Simulation summary

## La4Ni8AgAuSb6 [No. 121]
DFT-r2SCAN results
DOS within ~0.4 eV of EF: 0.533 states/eV per atom

## Zr2MnIr2CuAl2 [P-4m2], P-4m2 order with 100% unlike pairs
DFT-PBEsol results
DOS within ~0.4 eV of EF: 0.529 states/eV per atom

## osmium phosphide OsP [No. 62]
optB88-vdW results
DOS within ~0.4 eV of EF: 0.627 states/eV per atom

## Cd3Zn4S3Se4 [No. 160]
DFT-r2SCAN results
remark: doubtful
DOS within ~0.4 eV of EF: 0.209 states/eV per atom

## orthorhombic MnCoSi [Pnma], +2% biaxial strain in the (001) plane
DFT-PBEsol results
DOS within ~0.4 eV of EF: 0.689 states/eV per atom
electron spin polarization in an energy window around EF: -20.15 %
largest local magnetic moment (spin contribution): 2.773 μB
E(ε) − E(0): 7.679 meV per atom
⟨σ∥⟩ (tension positive): 5.420 GPa
measured: unstrained MnCoSi (TiNiSi type, Pnma): ordered moment = 3 μB (for Mn, approximate)

## CoRh6Au [P4/mmm]
DFT-r2SCAN results
remark: not the ground state
DOS within ~0.4 eV of EF: 1.334 states/eV per atom
largest local magnetic moment (spin contribution): 2.256 μB

## Ge5Te6 [No. 166], +2% biaxial strain in the (0001) plane
TASK results
DOS within ~0.4 eV of EF: 0.416 states/eV per atom

## palladium chromium selenide PdCrSe4 [No. 10], no spin
r2SCAN+rVV10 results
DOS within ~0.4 eV of EF: 0.814 states/eV per atom

## Hf6Zn4InPb [I4/mmm], +3% biaxial strain in the (001) plane, other dimensions held
DFT-r2SCAN results
DOS within ~0.4 eV of EF: 0.736 states/eV per atom
⟨σ∥⟩ (tension positive): 6.405 GPa

## AgC4As3 [No. 46]
r2SCAN+rVV10 results
DOS within ~0.4 eV of EF: 0.244 states/eV per atom

## Co2NiGa [P4/mmm], spins up-down-up-down
DFT (LDA) results
DOS within ~0.4 eV of EF: 1.605 states/eV per atom
largest local magnetic moment (spin contribution): 0.589 μB
total energy relative to the calculation initialised with parallel magnetic moments: 46.29 meV per Co atom

## sodium palladium nickel oxide Na2PdNiO4 [No. 10], spins parallel
DFT-r2SCAN results
DOS within ~0.4 eV of EF: 0.245 states/eV per atom
electron spin polarization in an energy window around EF: 21.97 %
largest local magnetic moment (spin contribution): 1.602 μB